First-principles data

Crystal, Space group, Case, Method, Remark, Result
bare Mo(110), -, "N atom (bonded to 2 C and Hf) of intact adsorbed Hf(NEtMe)4, coverage 0.65 per nm²", PBEsol ΔSCF on r2SCAN+rVV10 geometries, "not checked against measurements; the hole is probably overscreened in this small cell; a charge-transfer final state, so the main line may lie higher", "core-level N 1s binding-energy shift (relative to N bonded to 2 C and Hf in gaseous Hf(NEtMe)4, after adding the adsorbate-free surface's work function) 0.10 eV"
hydrolytic cleavage of the germanium–silicon bond of the SiGe model compound Ge(SiH₃)₂(OH)-SiH₃ facilitated by aqueous NH₃, -, "microsolvated by 3 extra waters, 1 mol/L etchant, associative route", LC-ωPBE-D3(BJ)/SMD//B3LYP-D4, this method missed its lab check, "reactant-complex free energy at 25 °C, referenced to the free reactants 14.4 kJ/mol; Gibbs free energy of the first intermediate (adduct) relative to the separated reactants at 25 °C 46.5 kJ/mol; G(INT2) − G(separated reactants) at 25 °C (bond broken, new group on the center) 130.0 kJ/mol; G_rel of the 3rd TS (H transfer, T = 25 °C, zero at separated reactants) 130.3 kJ/mol; free energy of the product complex with respect to the isolated reactants at 25 °C 9.4 kJ/mol"
(101)-oriented alpha-cristobalite SiO₂ with 4.9 Q3 Si-OH surface sites per nm², -, "band of the bend of OH bonded to Hf and Si (mixed with the Si-O stretch of O bonded to Hf and Si; one mode per cell) at the reacting site before the step O-HfCl(OH)2* + H2O → O-Hf(OH)3* + HCl (earlier: HfCl4 binds at O-H and loses Cl as HCl, then H2O replaces the grafted group's Cl with OH, releasing HCl (twice)), in-plane cell area of 1.6 nm²", r2SCAN+rVV10, -, assigned motion's contribution to the vibrational band 63 %
reaction Co(tmeda)Cl2* → Co(CH3N(CH2)CH2CH2N(CH3)CH3)Cl2* + H* on Si-terminated CoSi2(111) precovered with 8.1 H per nm², -, "1.49 nm² cell, tmeda: tetramethylethylenediamine", rev-vdW-DF2, "this method missed its lab check on clean surfaces' barriers; the layer has a lower arrangement that the search missed; the barrier may be far too high, as the path may not begin at the reactant's lowest pose; the clean surface was searched harder than the layer; the clean surface's value is doubtful", "E_TS(covered) − E_TS(clean), both relative to the gas phase 0.93 eV"
nickel replacing one titanium atom 1.3 Å below the silicon-terminated (021) face of C49-TiSi₂, -, "a < c < b axis convention, Ni leaves the site on relaxation", rev-vdW-DF2, the real surface would probably be partly covered by its own adatoms, perpendicular height of nickel measured from the outermost atoms of the clean surface -0.56 Å; shift of Ni from its lattice site 1.07 Å; distance from the nickel atom to its nearest silicon neighbor 2.26 Å; QTAIM charge of Ni -0.38 e; max. host atom displacement 1.00 Å
Sb in place of one Mo atom 1.2 Å below the Si-terminated hexagonal MoSi2(10-11) surface, -, Sb relaxes off the site, r2SCAN+rVV10 on rescaled rev-vdW-DF2 geometries, "the same calculation in rev-vdW-DF2 missed its lab check on pure metals; metastable, as the impurity lies lower away from the site", "Sb-on-Mo defect formation energy E_f (chemical potentials: gas-phase SbH₃ − 3/2 H₂ for Sb, elemental solid for Mo) 0.33 eV; segregation energy E_seg with respect to the same type of site at a depth of 4.6 Å (negative if this site is favoured) -4.65 eV"
Ni₂Al₃, P3̄m1, "O at a vacancy of Ni near Ni on Al's site, replacing one 1a Al atom", DFT-PBEsol, not checked against measurements; it's magnetic in only some functionals, "formation energy relative to that of off-center O on Al's site, at the 1a Al site -1.23 eV"
zinc-blende indium monophosphide, -, "substitutional platinum on the indium site, net spin moment: 2 μB for charge +1, 3 μB for charge 0", HISS, "the spin is unsure; from an extrapolated curve; such barriers missed their lab check, and real ones can be far lower", classical hole capture barrier at charge 0 from the configuration coordinate diagram 0.04 eV
InF3(01-12), -, "ligand transfer F* + SiCl(CH3)3 → Cl* + SiF(CH3)3, which hands Cl to a top In atom (originally bonded to 6 F), 1.17 nm² cell", HSE06-D3(BJ)//r2SCAN+rVV10, not checked against measurements, energy of the most stable bound configuration located relative to reactants at infinite separation -1.39 eV; E(separated products) − E(most strongly bound state found) 0.65 eV
SiClF₃ bound to the Si-terminated (210) face of HfSi (unit cell with b < c < a), -, -, detailed balance with unit sticking on rev-vdW-DF2, this method missed its lab check on binding energies, log10(k_des/s⁻¹) at 200 °C 11.9; log10(k_des/s⁻¹) at 300 °C 12.5; log10(k_des/s⁻¹) at 400 °C 12.9
cubic zinc telluride, -, "substitutional hydrogen on the tellurium site, q = +1, H displaced from the lattice site on relaxation, similar to a vacancy–interstitial complex, without phonon–carrier scattering", HSE06 (partly with r2SCAN force constants) + T-matrix and Boltzmann transport, the same calculation in r2SCAN missed its lab check on dopants that give free carriers; the defect's scattering is probably a little low, "κ_ph (T = 300 K, n_def = 1 × 10¹⁷ cm⁻³) 17.9 W m⁻¹ K⁻¹; κ_ph (T = 300 K, n_def = 1 × 10¹⁸ cm⁻³) 17.5 W m⁻¹ K⁻¹; lattice heat conductivity for 1 × 10¹⁹ defects per cubic centimeter at 300 K 14.4 W m⁻¹ K⁻¹; κ_latt(300 K) at a defect concentration of 1×10²⁰ cm⁻³ 7.00 W m⁻¹ K⁻¹; lattice thermal conductivity (LTC) with 1 × 10^21 defects/cm^3 at T = 300 K 2.30 W m⁻¹ K⁻¹"
bare Rh(111), -, "ordered monolayer of the carboxylic acid C13H23F3O2 (R-COOH → RCOO* + ½ H2, R = 12,12,12-trifluorododecyl), 4.02 molecules per nm², 1 per cell", r2SCAN+rVV10 on rev-vdW-DF2 geometries, this kind of calculation missed its lab check; such changes were mostly too negative, work function change upon coating -0.15 eV
amorphous Ga-Zn mixed oxide with a molar Ga-to-Zn ratio of 1:5, -, "O atom (bonded to 2 Ga and 1 Zn; 2.87 Å from the defect) at an O vacancy (charge +2; the missing O was bonded to 1 Ga and 2 Zn; nearest metals Zn at 2.2 Å, Zn at 2.3 Å, Ga at 2.7 Å, Ga at 3.1 Å and Zn at 3.3 Å)", DFT-r2SCAN, such values missed their lab check; a learned potential made the glass; includes a lasting rearrangement of the glass, C_Q(¹⁷O) 4.79 MHz; η_Q 0.61
R3m-structured InGaZnO₄ with 7.7×10²⁰ Tl atoms per cubic centimeter in place of 6.25% of its Ga atoms, -, "crystal with separate Ga and Zn layers, neutral dopants in a periodic supercell, undoped r2SCAN lattice parameters, without SOC", DFT-r2SCAN, the same calculation in HSE06 missed its lab check, calculated change in the gap between the host-like VBM and CBM on doping -0.117 eV
HCl-assisted aqueous H₂O₂ oxidation of Si-H in the Si(OSiH₃)(SiH₃)₂-H model cluster of native silicon oxide, -, "1 mol dm⁻³ preassociated etchant, 3 further water molecules treated explicitly, oxidation in more than one elementary step", ωB97M-V/C-PCM//B3LYP-D4, this method missed its lab check, "ΔG‡(25 °C, largest rise from reactants or any earlier minimum) 121.4 kJ/mol; log10 of the Eyring rate constant per bond (s⁻¹) at 25 °C and 1 M preassociated etchant -8.5"
hydroxylated (1̄11) face of monoclinic-phase HfO₂ bearing 2.3 terminal and 2.3 bridging OH groups per square nanometer, -, "surface Hf atom (bonded to 6 O and H, and to C of the adsorbate; 1.8 Å below the adsorbate-free surface's top heavy atom) beside intact adsorbed BMe3, 0.76 nm⁻² coverage", r2SCAN+rVV10, -, smallest bonded Hf–O distance 2.02 Å; longest Hf–O bond 2.25 Å; d_Hf-H 2.34 Å; Hf–C bond length to the adsorbate 2.90 Å
a-InGaZnO (In:Ga:Zn = 1:1:4), -, "O atom (bonded to 4 Zn at 1.96 to 2.13 Å), defect-free, melt-quenched sample 5", DFT-r2SCAN, such values missed their lab check; a learned potential made the glass, C_Q(¹⁷O) 3.37 MHz; η_Q 0.53
AlSb (F-43m) with 6.25% of the Sb atoms replaced by Te (1.1×10²¹ cm⁻³), -, "ordered doping with neutral centers, lattice parameters constrained to undoped r2SCAN+rVV10 values, excluding spin-orbit coupling", TASK on r2SCAN geometries, the same calculation in HSE06 missed its lab check; the sampled k-points may miss some valleys, height of the Fermi level above the valence band top 2.345 eV; optical effective mass of the conduction electrons 0.431 m_0; unscreened plasma frequency 1.85 eV
bixbyite diindium trioxide, Ia3̄, "substitutional silver on the indium site, In site surrounded by 6 O atoms averaging 2.18 Å away, m_tot(q = +1) = 1 μB, m_tot(q = 0) = 0 μB, q = 0 not in its ground-state configuration", DFT-r2SCAN, this method missed its lab check, charge-state transition level (0/+) referenced to the VBM 0.74 eV; charge-state transition level (0/+) under the CBM 0.93 eV
tellurobismuthite (dibismuth tritelluride), -, substitutional rhenium on the bismuth site, DFT-HSE06, this method missed its lab check on levels, 0–0 transition energy for hole capture starting from charge state 0 0.69 eV; structural relaxation energy after a defect of charge 0 captures a hole 0.08 eV; peak emission energy E_em for hole capture at charge 0 (if radiative) 0.61 eV; FWHM at 300 K of the luminescence from hole capture by a centre of charge 0 0.15 eV
monoclinic zirconium(IV) oxide, P2₁/c, "substitutional nitrogen on the oxygen site neighboring substitutional lanthanum on the zirconium site, charge -1, spin 1/2, on the O site with 4 Zr at a mean 2.21 Å, about C1 symmetry, nucleus: O with 4 Zr at 2.12 to 2.36 Å, 2.6 Å from the atom with the most spin", DFT-HSE06, this charge is never the stable one, p-projected spin magnetization within the atom's PAW sphere 0.027 electrons
reaction Al(CH3CH(CH2)CH3)(acac)* → Al(acac)* + CH3CH(CH2)CH3* on Al/Cu-terminated η2-CuAl(001) (axes b < c < a), -, acac: acetylacetonate, harmonic transition-state theory on rev-vdW-DF2, "this method missed its lab check on barriers; the barrier may be too low, as DFT didn't follow the whole path; a much lower path may exist", "log10 of the forward rate constant in s⁻¹ at 200 °C -4.6; log10 of the forward rate constant in s⁻¹ at 300 °C -1.3; log10 of the forward rate constant in s⁻¹ at 400 °C 1.0; log10 of the reverse rate constant in s⁻¹ at 300 °C, per site at unit coverages 2.6"
a-InGaZnO (In:Ga:Zn = 2:2:1), -, "In atom (bonded to 6 O; to 5 O without the defect; 3.56 Å from the defect) at interstitial H (charge -1; as a hydroxyl; nearest metals In at 2.6 Å, Ga at 2.7 Å, In at 2.8 Å, Ga at 2.8 Å and In at 2.8 Å)", DFT-r2SCAN, "not checked against measurements; a learned potential made the glass; metals trap two of the electrons, and in HSE06 such forms are almost never as stable as charge +1; includes a lasting rearrangement of the glass; without the cell's charged background, about 0.2 eV higher per unit of positive charge; with the core hole its sign may differ", "initial-state chemical shift of the In 1s binding energy from its mean in the defect-free film -0.19 eV; ΔE_B(In 1s, initial state) with respect to the same site in the defect-free cell -0.14 eV"
O vacancy near the interface of orthorhombic Hf₀.₅Zr₀.₅O₂(100) on amorphous Al₂O₃, -, "a-Al₂O₃ side, 1.0 Å from interface 2, local coordination 2 Al + 1 Zr", DFT-HSE06, one site in one model, "integrated spin density in charge state +1 1 Bohr magnetons; smallest Al-Al interatomic distance across the vacant site (charge state +1) 3.19 Å; largest Hirshfeld atomic magnetic moment, on Al, in charge state +1 0.37 Bohr magnetons"
tungsten monocarbide (WC), P6̄m2, "WC-type crystal, [1̄21̄0] shear loading on (101̄1), cell otherwise free to relax", DFT-r2SCAN, -, stored elastic energy under 1.4% shear deformation 1.7 meV/atom; stored elastic energy under 3.5% shear deformation 10.9 meV/atom; stored elastic energy under 7% shear deformation 43.1 meV/atom; stored elastic energy under 10.5% shear deformation 94.7 meV/atom; stored elastic energy under 14% shear deformation 163.3 meV/atom; stored elastic energy under 17.5% shear deformation 243.5 meV/atom
beta-gallium sesquioxide, -, "substitutional gold on the gallium site, Ga site type: 6 × O at mean 2.00 Å, spin polarization 0 μB at q = +2 and 1 μB at q = +1", DFT-r2SCAN, "from an extrapolated curve; such barriers missed their lab check, and real ones can be far lower", classical electron capture barrier at charge +2 from the configuration coordinate diagram 0.47 eV
reaction Ti(N(CH3)2)3(Cp)* → Ti(N(CH3)2)3* + (Cp)* on N/Ti-terminated TiN(100), -, -, optB88-vdW//rev-vdW-DF2, this method puts whole depositions too far uphill, "surface reaction energy ΔE, each adsorbate in its own cell -1.25 eV"
amorphous Ga-Zn oxide (Ga:Zn = 1:2), -, "Zn atom (with a share of the trapped electrons; neighbours O at 1.98, 2.01 and 2.09 Å; nearest metal Ga at 2.46 Å; 1.54 Å from the defect) at an O vacancy (charge 0; the missing O was bonded to 1 Ga and 2 Zn; nearest metals Ga at 1.5 Å, Zn at 1.5 Å, Zn at 1.9 Å, Ga at 3.0 Å and Zn at 3.3 Å)", LAK on r2SCAN geometries, such values missed their lab check; a learned potential made the glass, ⁶⁷Zn quadrupolar coupling constant C_Q 21.0 MHz; η_Q 0.58
the gas-phase ligand exchange MoHCp(CO)3 + Al(CH3)3 → MoH(CH3)(CO)3 + Al(CH3)2Cp, -, -, collision-limit rate theory on PBE0-D3(BJ)//ωB97X-D3(BJ), "not checked against measurements; no saddle was found, and the real rate may be far lower", log10 of the upper-bound bimolecular rate constant in cm³/(molecule·s) at 100 °C (high-pressure limit) -42.3; log10 of the upper-bound bimolecular rate constant in cm³/(molecule·s) at 200 °C (high-pressure limit) -34.9; log10 of the upper-bound bimolecular rate constant in cm³/(molecule·s) at 300 °C (high-pressure limit) -30.1; log10 of the upper-bound bimolecular rate constant in cm³/(molecule·s) at 400 °C (high-pressure limit) -26.8
SiH₂SiH₂ adsorbed on Cl-precovered (4.4 nm⁻²) Si-terminated Mo₃Si(110), -, in-plane cell area 1.35 nm², rev-vdW-DF2, this method missed its lab check on clean surfaces, energy of formation from SiH₄(g) and H₂(g) -2.01 eV; adsorption energy relative to that on the clean surface (positive = destabilized) -0.16 eV
wurtzite BeO, P63mc, "He migration by the interstitial mechanism, path: the lowest for long-range travel along one line, charge 0", DFT-HSE06, not checked against measurements, "lowest eigenvalue of the saddle-point elastic dipole tensor relative to the orientation-averaged ground state (positive for lattice expansion) -5.0 eV; middle principal value of the elastic dipole difference between the transition state and the orientational average of the ground state, positive for expansion 7.1 eV; highest principal value of the activation elastic dipole tensor (saddle point minus orientation-averaged ground state, positive for expansion) 7.1 eV"
H/Si(111) at a coverage of one H on every top-layer Si atom, -, "etch step (*Si)3SiH + Br(g) → (*Si)3Si• + HBr(g) (Br• taking H), simulation cell of 1.15 nm²", HSE06-D3(BJ)//r2SCAN+rVV10 with a CCSD(T) cluster correction, not checked against measurements; the product is barely a minimum, energy required to desorb the volatile reaction product 0.12 eV